Calculated properties

With LDA, we obtain for a free-standing 2D crystal of orthorhombic WNbSSe3 [Pmn21, No. 31] (1 layer) (remark: doubtful) a work function of 5.75 eV.
Calculations on a (10-11)-oriented trigonal ZnPd6La2 surface [P-3m1, No. 164] (7.6 Å film) with LDA yield a work function of 3.26 eV.
Calculations on a (0001)-oriented hexagonal Au3Pd surface [P63/mmc, No. 194] (9.4 Å film) with AM05 yield a work function of 5.21 eV.
With r²SCAN, we obtain for a (110)-oriented tetragonal Rh2MoTi3 surface [P4/mmm, No. 123] (4.4 Å film) a work function of 4.35 eV.
With HSE06, we obtain for a (11-20)-oriented trigonal PtNi surface [P3m1, No. 156] (8.0 Å film) (remark: doubtful) a work function of 4.55 eV.
With vdW-DF3-opt2, we obtain for a (110)-oriented tetragonal Al2ZnSc3 surface [P4/mmm, No. 123] (4.6 Å film) (remark: doubtful: the cells may differ in a second way, such as a distortion that only some of them made, so their differences needn't come from the stated change) a work function of 3.59 eV.
Calculations on the (010) surface of Au5Cu [Amm2] (4.3 Å film) with HSE06 yield a work function of 5.04 eV.
With vdW-DF3-opt2, we obtain for the (100) surface of Zr4Zn2S [C2/m] (4.4 Å film) a work function of 3.84 eV.
With PBEsol, we obtain for a (10-10)-oriented trigonal Ag2LaLiP2 surface [P-3m1, No. 164] (14.8 Å film) a work function of 4.54 eV.
Calculations on the (11-20) surface of Ba2MgSn6 [P-3m1] (10.4 Å film) with HSE06 yield a work function of 3.94 eV.
Calculations on a (110) film of Rh4Pt5 (about 12 Å thick ({100} on the underlying cubic axes), with Pd for the outermost Pt) with PBEsol yield a work function of 5.18 eV.
With r²SCAN, we obtain for a (010)-oriented orthorhombic AlAu surface [Pnma, No. 62] (5.3 Å film) a work function of 4.21 eV.
With HSE06, we obtain for a (100)-oriented tetragonal AlGaCu surface [P4/nmm, No. 129] (16.3 Å film) a work function of 4.50 eV.
With HSE06, we obtain for the (11-20) surface of Ba4Zn2In [R-3m] (8.6 Å film) a work function of 2.49 eV.
Calculations on a (11-20)-oriented dhcp iron monohydride surface (3.9 Å film) with r²SCAN yield a work function of 3.56 eV.
With r²SCAN, we obtain for a neutral vacant Se site (Va(Se)) (next to 3 Mo) in a sheet of Mo2NbSe6 (27-atom cell) (remark: doubtful) a work function of 5.47 eV.
With HSE06, we obtain for a (010)-oriented slab of Ag2FeLa5 (about 12 Å thick (on the ordered crystal's own axes), with Y for the outermost La) a work function of 3.05 eV.
With HISS, we obtain for a (101)-oriented tetragonal RhCr8 surface [I4/mmm, No. 139] (5.4 Å film) a work function of 3.84 eV.
Calculations on the (10-10) surface of ZrAuIn [P-62m] (18.7 Å film) with LDA yield a work function of 3.83 eV.
With vdW-DF3-opt2, we obtain for a (100)-oriented tetragonal YGeS surface [I4/mmm, No. 139] (5.6 Å film) a work function of 4.36 eV.
Calculations on a (10-11)-oriented trigonal tin ditelluride surface [P-3m1, No. 164] (9.3 Å film) with HSE06 yield a work function of 4.94 eV.
With r²SCAN, we obtain for a (0001)-oriented trigonal Ni2Co surface [P-3m1, No. 164] (6.0 Å film) a work function of 4.70 eV.
Calculations on a (110)-oriented slab of Zn3YCa2 (about 8 Å thick, with Ba for the outermost Ca) with HSE06 yield a work function of 2.70 eV.
With WC, we obtain for a (100)-oriented tetragonal SnNi2Y2 surface [P4/mbm, No. 127] (3.6 Å film) a work function of 2.38 eV.
With r²SCAN+D3(BJ)-ATM+SOC, we obtain for a (110)-oriented monoclinic Y8C4Bi surface [C2/m, No. 12] (10.4 Å film) a work function of 2.74 eV.
With HSE06, we obtain for a (110)-oriented cubic Mo3Ta surface [Fm-3m, No. 225] (6.7 Å film) a work function of 4.74 eV.
With r²SCAN+D3(BJ)-ATM, we obtain for an I-for-Te substitution (I(Te)) (site 3 of 6) in a sheet of SnSb3Te6 (1 in 12) (remark: doubtful) a work function of 4.97 eV.
Calculations on the (010) surface of Ba3Ge4 [Immm] (7.5 Å film) with HISS yield a work function of 3.26 eV.
With HSE06, we obtain for a (010)-oriented orthorhombic VTiNb2O8 surface [Imm2, No. 44] (10.0 Å film) (remark: doubtful: a label or description may not fit the structure that was computed) a work function of 4.76 eV.
With r²SCAN+rVV10+SOC, we obtain for a (11-20)-oriented trigonal NbHfVC3 surface [P3m1, No. 156] (4.7 Å film) a work function of 3.94 eV.
With PBEsol, we obtain for a (100)-oriented monoclinic Sn6Au3Ni2Co surface [C2/m, No. 12] (19.0 Å film) a work function of 4.64 eV.
With r²SCAN+SOC, we obtain for a (100)-oriented tetragonal RhLaMgGe2 surface [I-4m2, No. 119] (12.5 Å film) a work function of 3.58 eV.